Simulation summary

Formula; Symmetry; Functional; Mean Bader charge (La) [e]; Mean Bader charge (Rh) [e]; Mean Bader charge (Ir) [e]
La3Rh7Ir2; R-3m; r²SCAN; 1.48; -0.51; -0.45